* H-terminated Si(001)-(2×1) under +1.5% biaxial strain, reaction Si3H8(g) + H* → SiH3* + Si2H6(g) (exchange with a surface group; the molecule's Si atom gives one of its own H atoms to the leaving group, and takes the surface's) at a surface Si atom, 2.44 nm² cell: RPBE//r2SCAN+rVV10 (remark: not checked against measurements) adsorption energy before reaction (negative if bound) 0.42 eV, reaction energy ΔE, separated reactants → separated products -0.07 eV, reaction energy excluding product desorption (separated reactants to adsorbed products) 0.22 eV, product desorption energy -0.30 eV